{"compound": "cubic diamond (carbon)", "system": "silver in an interstitial position (Ag_i), in the growth that favours it most, with chemical potentials relative to the elements of 0 eV for Ag", "method": "r²SCAN with HSE06 band edges", "remark": "a lower state may be missing; not checked against measurements", "formation energy (charge +1, Fermi level at VBM) [eV]": 22.96}
{"compound": "ordered AlSb0.5As0.5", "space_group": "P-4m2", "system": "substitutional rhenium on the aluminum site (Re_Al), an ordered alloy, in the growth that favours it most, with chemical potentials relative to the elements of -0.21 eV for Re and -0.48 eV for Al", "method": "r²SCAN+rVV10 with HSE06 band edges", "remark": "not checked against measurements", "formation energy (charge +2, Fermi level at VBM) [eV]": 2.96, "formation energy (charge +1, Fermi level at VBM) [eV]": 3.10, "formation energy (charge 0, Fermi level at VBM) [eV]": 3.65, "formation energy (charge -1, Fermi level at VBM) [eV]": 5.06, "formation energy (charge -2, Fermi level at VBM) [eV]": 7.03, "formation energy with the Fermi level at midgap [eV]": 3.65}
{"compound": "tetragonal BaTiO3", "space_group": "P4mm", "system": "Gd on Ti's site, in the growth that favours it most, with chemical potentials relative to the elements of -7.72 eV for Gd and -8.88 eV for Ti", "method": "r²SCAN with HSE06 band edges", "remark": "the perfect host is probably unstable at 0 K; the guest's 4f shell is frozen; not checked against measurements", "formation energy (charge +1, Fermi level at VBM) [eV]": 1.48, "formation energy (charge -1, Fermi level at VBM) [eV]": 2.11, "formation energy with the Fermi level at midgap [eV]": 0.46}
{"compound": "ordered Ga0.875Al0.125As", "space_group": "F-43m", "system": "titanium in an interstitial position (Ti_i), an ordered alloy, in the growth that favours it most, with chemical potentials relative to the elements of -1.32 eV for Ti", "method": "r²SCAN with HSE06 band edges", "remark": "a lower state may be missing; an unsure finite-size correction; not checked against measurements", "formation energy (charge +4, Fermi level at VBM) [eV]": 1.62}
{"compound": "MgZn7Se8", "space_group": "F-43m", "system": "C on Se's site, an ordered alloy, on the 16e site with 3 Zn + 1 Mg neighbours at a mean 2.47 Å, in the growth that favours it most, with chemical potentials relative to the elements of 0 eV for C and -1.7 eV for Se", "method": "r²SCAN with HSE06 band edges", "remark": "not checked against measurements", "formation energy (charge +2, Fermi level at VBM) [eV]": 4.03, "formation energy (charge +1, Fermi level at VBM) [eV]": 4.19, "formation energy (charge 0, Fermi level at VBM) [eV]": 4.62, "formation energy (charge -1, Fermi level at VBM) [eV]": 4.99, "formation energy (charge -2, Fermi level at VBM) [eV]": 6.87, "formation energy with the Fermi level at midgap [eV]": 3.75}
{"compound": "ordered Mg0.5Zn0.5Se", "space_group": "P-4m2", "system": "titanium in an interstitial position (Ti_i), an ordered alloy, in the growth that favours it most, with chemical potentials relative to the elements of -1.02 eV for Ti", "method": "r²SCAN+rVV10 with HSE06 band edges", "remark": "a lower state may be missing; not checked against measurements", "formation energy (charge +2, Fermi level at VBM) [eV]": -0.97, "formation energy (charge +1, Fermi level at VBM) [eV]": 0.72, "formation energy with the Fermi level at midgap [eV]": 1.97}
{"compound": "rutile magnesium difluoride", "system": "nickel in an interstitial position (Ni_i), in the growth that favours it most, with chemical potentials relative to the elements of 0 eV for Ni", "method": "r²SCAN with HSE06 band edges", "remark": "a lower state may be missing; an unsure finite-size correction; not checked against measurements", "formation energy (charge +3, Fermi level at VBM) [eV]": -6.33, "formation energy (charge +2, Fermi level at VBM) [eV]": -6.39, "formation energy with the Fermi level at midgap [eV]": 3.08}
{"compound": "ferroelectric LiNbO3", "space_group": "R3c", "system": "Ba on Li's site, in the growth that favours it most, with chemical potentials relative to the elements of -3.59 eV for Ba and -1.75 eV for Li", "method": "r²SCAN with HSE06 band edges", "remark": "not converged with the cell's size; not checked against measurements", "formation energy (charge +1, Fermi level at VBM) [eV]": -0.94, "formation energy with the Fermi level at midgap [eV]": 1.57}
{"compound": "ordered Mg0.5Zn0.5O", "space_group": "Pmc21", "system": "substitutional yttrium on the magnesium site (Y_Mg), an ordered alloy, in the growth that favours it most, with chemical potentials relative to the elements of -4.76 eV for Y and -2.66 eV for Mg", "method": "r²SCAN with HSE06 band edges + a hydrogenic model with r²SCAN's band mass", "remark": "the host itself is unstable; the chemical potentials are unsure; not checked against measurements", "formation energy (charge 0, Fermi level at VBM) [eV]": 1.60}
{"compound": "Aurivillius-phase strontium bismuth tantalum oxide", "space_group": "Cmc21", "system": "lithium in an interstitial position (Li_i), in the growth that favours it most, with chemical potentials relative to the elements of -2.27 eV for Li", "method": "r²SCAN with HSE06 band edges", "remark": "a lower state may be missing; not checked against measurements", "formation energy (charge +1, Fermi level at VBM) [eV]": -1.65, "formation energy with the Fermi level at midgap [eV]": 0.23}
{"compound": "ordered In0.5Al0.5P", "space_group": "P-4m2", "system": "substitutional germanium on the aluminum site (Ge_Al), in the growth that favours it most, with chemical potentials relative to the elements of 0 eV for Ge and -1.45 eV for Al", "method": "r²SCAN with HSE06 band edges", "remark": "not checked against measurements", "formation energy (charge +1, Fermi level at VBM) [eV]": -0.83, "formation energy (charge -1, Fermi level at VBM) [eV]": 3.11}
{"compound": "zinc-blende ZnS", "space_group": "F-43m", "system": "molybdenum in an interstitial position (Mo_i), in the growth that favours it most, with chemical potentials relative to the elements of 0 eV for Mo", "method": "r²SCAN with HSE06 band edges", "remark": "a lower state may be missing; an unsure finite-size correction; not checked against measurements", "formation energy (charge +4, Fermi level at VBM) [eV]": 1.06, "formation energy (charge +3, Fermi level at VBM) [eV]": 0.20}
{"compound": "ordered AlSb0.75As0.25", "space_group": "P-43m", "system": "substitutional vanadium on the aluminum site, an ordered alloy, in the growth that favours it most, with chemical potentials relative to the elements of -0.44 eV for V and -0.3 eV for Al", "method": "r²SCAN+rVV10 with HSE06 band edges", "remark": "not converged with the cell's size; not checked against measurements", "formation energy (charge +1, Fermi level at VBM) [eV]": 1.50}
{"compound": "ordered In0.25Al0.75P", "space_group": "P-43m", "system": "substitutional titanium on the indium site (Ti_In), an ordered alloy, in the growth that favours it most, with chemical potentials relative to the elements of -1.89 eV for Ti and 0 eV for In", "method": "r²SCAN with HSE06 band edges", "remark": "not checked against measurements", "formation energy (charge +1, Fermi level at VBM) [eV]": 0.76, "formation energy (charge 0, Fermi level at VBM) [eV]": 1.98, "formation energy (charge -1, Fermi level at VBM) [eV]": 4.03, "formation energy with the Fermi level at midgap [eV]": 1.96}
{"compound": "ordered In0.25Al0.75As", "space_group": "P-43m", "system": "substitutional tungsten on the aluminum site (W_Al), an ordered alloy, in the growth that favours it most, with chemical potentials relative to the elements of 0 eV for W and -1.09 eV for Al", "method": "r²SCAN with HSE06 band edges", "remark": "the defect may not keep this charge in a larger cell; not checked against measurements", "formation energy (charge +3, Fermi level at VBM) [eV]": 2.01}
{"compound": "GeAsSe", "space_group": "Pnna", "system": "manganese in an interstitial position (Mn_i), in the growth that favours it most, with chemical potentials relative to the elements of -1.49 eV for Mn", "method": "r²SCAN+rVV10 with HSE06 band edges", "remark": "a lower state may be missing; not checked against measurements", "formation energy (charge +2, Fermi level at VBM) [eV]": -0.55, "formation energy (charge +1, Fermi level at VBM) [eV]": 0.97, "formation energy (charge 0, Fermi level at VBM) [eV]": 2.51, "formation energy (charge -1, Fermi level at VBM) [eV]": 4.51, "formation energy (charge -2, Fermi level at VBM) [eV]": 6.59, "formation energy (charge -3, Fermi level at VBM) [eV]": 8.70}
{"compound": "BiSbTe3", "space_group": "P2/m", "system": "Ba on Sb's site, an ordered alloy, in the growth that favours it most, with chemical potentials relative to the elements of -4.34 eV for Ba and -0.33 eV for Sb", "method": "r²SCAN+rVV10 with HSE06 band edges + a hydrogenic model with r²SCAN's band mass", "remark": "an unsure finite-size correction; not checked against measurements", "formation energy (charge 0, Fermi level at VBM) [eV]": 1.14}
{"compound": "cristobalite-like germanium(IV) selenide", "space_group": "I-42d", "system": "boron in an interstitial position (B_i), with the pure elements as reservoirs", "method": "HSE", "remark": "a lower state may be missing; not checked against measurements", "formation energy (charge -3, Fermi level at VBM) [eV]": 7.48}
{"compound": "2H-MoSe2", "space_group": "P63/mmc", "system": "Ag on Mo's site, in the growth that favours it most, with chemical potentials relative to the elements of -0.16 eV for Ag and -2.17 eV for Mo", "method": "r²SCAN+rVV10 with HSE06 band edges", "remark": "not converged with the cell's size; not checked against measurements", "formation energy (charge +1, Fermi level at VBM) [eV]": 3.35}